Computed values

Crystal, Space group, System, Functional, Remark, Result
ScAl, Pm-3m, "free-standing (110) nanofilm (thickness 3.1 nm), 13-layer slab", r2SCAN, -, relaxed interlayer distance between layers 1 and 2 from the top 2.405 Å; relaxed interlayer distance between layers 2 and 3 from the top 2.439 Å; relaxed interlayer distance between layers 3 and 4 from the top 2.367 Å
Al3Ir, P6_3/mmc, "free-standing (11-20) nanofilm (thickness 1.49 nm), 7-layer slab", r2SCAN, -, relaxed interlayer distance between layers 1 and 2 from the top 2.157 Å; relaxed interlayer distance between layers 2 and 3 from the top 2.156 Å; relaxed interlayer distance between layers 3 and 4 from the top 2.146 Å
nickel, Fm-3m, "free-standing (111) nanofilm (thickness 1.8 nm), 9-layer slab", PBEsol, -, relaxed interlayer distance between layers 1 and 2 from the top 1.973 Å; relaxed interlayer distance between layers 2 and 3 from the top 1.998 Å; relaxed interlayer distance between layers 3 and 4 from the top 2.002 Å
tantalum carbide, Fm-3m, "free-standing (110) nanofilm (thickness 0.47 nm), 3-layer slab", r2SCAN, "magnetic here, unlike the bulk, perhaps spuriously", relaxed interlayer distance between layers 1 and 2 from the top 1.504 Å; relaxed interlayer distance between layers 2 and 3 from the top 1.504 Å
scandium trialuminide, Pm-3m, "free-standing (110) nanofilm (thickness 1.3 nm), 9 atomic layers, Al-terminated on both sides, ordered N adlayer of 4.2 atoms/nm² on the top surface", r2SCAN, -, relaxed interlayer distance between layers 1 and 2 from the top 1.351 Å; relaxed interlayer distance between layers 2 and 3 from the top 1.555 Å; relaxed interlayer distance between layers 3 and 4 from the top 1.478 Å
niobium arsenide, I4_1md, "free-standing (112) nanofilm (thickness 1.13 nm), asymmetric slab of 10 atomic layers, ordered H adlayer (3.2 atoms/nm²) on the Nb-terminated top surface", r2SCAN, "magnetic here, unlike the bulk, perhaps spuriously", relaxed interlayer distance between layers 1 and 2 from the top 0.007 Å; relaxed interlayer distance between layers 2 and 3 from the top 2.040 Å; relaxed interlayer distance between layers 3 and 4 from the top 0.454 Å